The (112) surface of Y2WN4 (space group Pnma) was studied in DFT (r2SCAN), where its γ<sub>surf</sub> equals 1.6 J m-2.